Calculated properties

r2SCAN meta-GGA gives an In atom (with a share of the trapped electrons; neighbours O at 2.19 and 2.21 Å; nearest metal Zn at 3.09 Å; 3.0 Å from the defect) at interstitial H (charge -1; as a hydroxyl; nearest metals Ga at 2.6 Å, Zn at 2.6 Å, Ga at 2.7 Å, Zn at 2.7 Å and In at 3.0 Å) in amorphous InGaZnO4 (cooled at 270 K/ps) (remark: such values missed their lab check, which had only other elements; a learned potential made the glass; it may ionize in a larger cell; metals trap two of the electrons, and in HSE06 such forms are almost never as stable as charge +1; includes a lasting rearrangement of the glass; the sign means little, as η is near 1) an indium-115 quadrupolar coupling C_Q of -351 MHz and an EFG asymmetry parameter η of 0.98.